Calculated properties

rhombohedral ZrCrCN(11-20) (R3m), 6.3 Å thick film | DFT (PBEsol) (remark: not the ground state) | near-Fermi-level density of states (DOS, window half-width ≈ 0.2 eV) 0.593 states/eV per atom | spin polarisation near the Fermi level -5.75 % | largest on-site spin moment 1.118 Bohr magnetons
orthorhombic titanium nickel phosphide (TiNiP) (Pnma), (001) facet, 13.7 Å thick film | DFT (PBEsol) | electron work function 3.84 eV
D03 GaFe3, substitutional germanium on the iron site (Ge_Fe) (next to 8 Fe), doped with 4.17% germanium | DFT (r2SCAN) | near-Fermi-level density of states (DOS, window half-width ≈ 0.4 eV) 0.740 states/eV per atom | spin polarisation near the Fermi level -56.06 % | total spin magnetic moment of the cell 57.97 Bohr magnetons | largest on-site spin moment 2.682 Bohr magnetons
tetragonal Mg-Zr-Ga compound MgZrGa2 (P4/mmm), substitutional silicon on the gallium site (Si_Ga), 1 in every 16 substituted | DFT (r2SCAN) | unit-cell edge length a 4.230 Å | c lattice constant 3.977 Å | average distance from the dopant site to its 12 nearest neighbors 2.924 Å | lattice volume change on a per-atom basis -0.224 %
orthorhombic lithium tantalum bismuth oxide (Li6TaBiO8) (Fmm2) | MACE-MPA-0 (machine-learned potential) | transverse elastic wave velocity in the polycrystal 3.061 km/s | elastic-constant Debye temperature T_D 465.7 K
Mg-La-Ni-Al compound MgLaNiAl, (110) surface slab, approximately 8 Å thick, indexed in the unit cell of the ordered structure | TASK | electron work function 3.90 eV
tetragonal V2SiO5 (I4_1/amd), substitutional cadmium on the vanadium site (Cd_V), 1 in every 8 substituted | DFT (PBEsol) | substitution energy 2.40 eV
ScPt6Al (P4/mmm) | hybrid DFT (HSE06) | near-Fermi-level density of states (DOS, window half-width ≈ 0.4 eV) 0.461 states/eV per atom
anticotunnite lithia, substitutional palladium on the lithium site (Pd_Li) (3-fold site), doped with 12.5% palladium | PBEsol+DMFT | maximum PM-phase persistent d-shell moment 0.821 Bohr magnetons | largest equal-time local magnetic moment of any d shell 0.971 Bohr magnetons
monoclinic cesium tin zinc telluride (Cs2SnZn2Te4) (C2/m), (010) facet, 9.0 Å thick film | hybrid DFT (HSE06) | surface energy 0.19 J m⁻²
monoclinic ordered Ba0.75Ca0.25 (C2/m), substitutional lanthanum on the calcium site (La_Ca), 1 in every 8 substituted | HISS | near-Fermi-level density of states (DOS, window half-width ≈ 0.4 eV) 1.437 states/eV per atom
tetragonal AgLaOSe (P4/nmm), neutral vacant silver site (Va_Ag), periodic cell with 32 atoms | hybrid DFT (HSE06) | theoretical maximum gap around the Fermi energy 2.309 eV | theoretical HOMO-LUMO gap 0.000 eV
tetragonal ordered AlP0.4Sb0.6 (I-4m2) | SevenNet-l3i5 (machine-learned potential) | bulk elastic modulus 60 GPa
SrIr2As2 (I4/mmm), Sn substituting for As, 1 in 10 | DFT (PBEsol) | near-Fermi-level density of states (DOS, window half-width ≈ 0.4 eV) 0.408 states/eV per atom
tetragonal Sr-Mg-Pd-Ga compound SrMgPd2Ga(100) (I-4m2), 8.4 Å thick film | mBEEF (remark: doubtful: it includes the strain energy of another functional's geometry) | surface energy 0.90 J m⁻²
tetragonal Pt-Cu compound Pt2Cu (I4/mmm) | PET-OMat-S (machine-learned potential) | volume 14.4 Å³ per atom
tetragonal Pd-Cu-Ga compound PdCuGa(100) (I4mm), 6.2 Å thick film | BEEF-vdW (remark: doubtful: it includes the strain energy of another functional's geometry) | surface energy 1.19 J m⁻²
tetragonal strontium palladium indium silicide (SrPd2InSi) (P4/nmm), (100) facet, 8.7 Å thick film | hybrid DFT (HSE06) | theoretical band gap E_g 0.00 eV
rhombohedral Pd-Ni-Cu compound PdNiCu2(11-20) (R-3m), 6.5 Å thick film | DFT (PBEsol) | electron work function 4.70 eV
monoclinic Pt4HfS4Se6 (C2/m) | HSE06+D3(BJ) | theoretical maximum gap around the Fermi energy 0.793 eV | theoretical HOMO-LUMO gap 0.793 eV
hexagonal GaInO3 (P6_3/mmc) | SevenNet-0 (machine-learned potential) | E_f -1.76 eV per atom
hexagonal CuLa3SiS7 (P6_3) | DFT (r2SCAN) | E_f -1.93 eV per atom
Co-Pd compound CoPd, (0001) surface slab, approximately 8 Å thick, {111} in cubic notation, with silver replacing the outermost palladium | rMS-RPBEl | electron work function 4.46 eV
tetragonal BiCa4Te2Br (I4/mmm) | hybrid DFT (HSE06) | volume 32.4 Å³ per atom